Simulation summary

Task: estimate the PBEsol result for Si substituting for C (site 1 of 2) in trigonal Ta$_3$Nb$_4$C$_2$N$_5$ (space group P3m1) (Si doping level: 25%).
Answer: DOS near E$_F$ (about ±0.4 eV) 0.377 states/eV per atom

Q: What does PBEsol give for ScAgCuIn (space group F-43m) (remark: without LO-TO splitting)?
A: The ω$_{max}$(Γ) is 215 cm⁻¹.

Task: estimate the r²SCAN result for hexagonal YNi$_2$Zn$_3$ (space group P6/mmm).
Answer: unit-cell edge length a 5.093 Å and cell length c 4.017 Å

Task: estimate the r²SCAN+rVV10 result for C substituting for N in Li7AuN2 (space group Cmmm) (1 in 12).
Answer: total spin moment per cell 1.009 Bohr magnetons and largest local magnetic moment (spin contribution) 0.586 Bohr magnetons

Task: estimate the PBEsol result for Ti7Fe4Co2 (space group C2/m).
Answer: density 6.598 g/cm³, mean distance to the closest neighbouring atom 2.465 Å, unit-cell edge length a 8.460 Å, unit cell dimension b 4.796 Å, cell length c 8.861 Å and β (conventional cell) 108.8 deg

Q: What does r²SCAN+rVV10 give for a (111) slab of cubic Rb$_2$ZrBr$_6$ (space group Fm$\bar{3}$m) (12.3 Å thick film)?
A: The E$_{vac}$ − E$_{VBM}$ is 6.6 eV.

Experimentally, undoped Mg2GeSe4 (orthorhombic, Pnma) has a band gap of 2.02 eV (single crystal).
Task: estimate the evGW0@r²SCAN result for a neutral Se-on-Ge antisite in tetragonal Mg$_2$GeSe$_4$ (space group I$\bar{4}$2m) (35-atom supercell).
Answer: theoretical largest spacing between adjacent energy levels near the Fermi level 2.222 eV and theoretical occupied-unoccupied gap 2.222 eV

Task: estimate the r²SCAN result for the (11-20) surface of MgLaNi2Si2 (space group P-3m1) (6.1 Å film).
Answer: DOS near E$_F$ (about ±0.2 eV) 0.712 states/eV per atom

Q: What does r²SCAN+rVV10 give for a neutral Ge-on-Li antisite (site 2 of 2) in rhombohedral Li$_2$PbGeCl$_6$ (space group R3) (40 atoms per supercell, pure elements as reference)?
A: The formation energy is 5.3 eV.

Q: What does r²SCAN give for cubic Ti$_3$AlIr$_4$Co$_{16}$ (space group P$\bar{4}$3m) (remark: doubtful)?
A: The DOS near E$_F$ (about ±0.4 eV) is 0.955 states/eV per atom, the spin polarisation near the Fermi level is -50.83 %, the largest local magnetic moment (spin contribution) is 1.826 Bohr magnetons and the mixing energy relative to TiIrCo$_4$ and AlIrCo$_4$ in the F$\bar{4}$3m structure is -0.499 meV/atom.

Task: estimate the optB88-vdW result for a (010) slab of orthorhombic W$_3$Mo$_2$ (space group Fmmm) (6.7 Å thick film).
Answer: vacuum work function 5.0 eV

Q: What does r²SCAN give for the (0001) surface of Co (space group R-3m) (6.7 Å film)?
A: The magnetization M is 1.9 μ_B/atom.